Formula  Space group  Case  Functional  Theoretical VBM–CBM gap [eV]
In3Ga2P2As3  Cm  (010) surface, 6.2 Å film  HISS  1.21
BaScAgS₂Se (110) surface  Cmcm  7.7 Å thin film  HSE06  2.87
W₂Mo₉ (001) surface  C2/m  10.9 Å thin film  SOGGA  0.00
GeSeTe  P3m1  -  r2SCAN+rVV10  0.00
Hf₄Mn₃Ir  Pmmm  -  HISS  0.00
AlGaTeSe₄  I4̄  -  r2SCAN+D3(BJ)  1.78
CaAgF3  R3c  (11-20) surface, 5.9 Å film  HSE06  4.42
In₃Te  R3̄m  -  HSE06  0.00
Sn₃Pt₂S₁₀  C2/m  two-dimensional (2D) nanosheet, number of layers: 2  HSE06+D3(BJ)  2.34
Ti4Rh2Pt2CuAg3Al4  I-42m  -  HISS+SOC  0.00
BaNbRhO₆ (112̄0) surface  P312  5.3 Å thin film  PBEsol+DMFT  1.01
K4Si2As3P  Cm  -  HSE06  1.78
ordered MgGe₀.₅Si₀.₅N₂ (110) surface  Pmn2₁  8.4 Å thin film  HISS  3.58
MoO2Cl2  Pmc21  sheet, 1 layer  HSE06  3.33
ordered W₀.₅Mo₀.₅Te₂  Pmn2₁  two-dimensional (2D) nanosheet, number of layers: 1  r2SCAN+D3(BJ)  0.00
Y₆Cu₂Zn₃Ag  I4mm  -  r2SCAN  0.00
FeIr₂Ni₈ (001) surface  C2/m  10.9 Å thin film  PBEsol  0.00
TaNb₆Co₆  R3̄m  -  HSE06  0.00
MgTaPt2  P4/mmm  (110) surface, 6.1 Å film  HSE06  0.00
Fe₂Pd₈Au  C2/m  -  HSE06  0.00
SrCo2Sb2  I4/mmm  -  r2SCAN+rVV10  0.00
BaNCOI  Pnma  -  LDA  4.28
ordered Sn₀.₂Ge₀.₈Se₀.₄Te₀.₆ (112̄0) surface  R3m  8.3 Å thin film  LDA  0.54
Ti₂MoAu (110) surface  P4/mmm  11.3 Å thin film  BLYP  0.00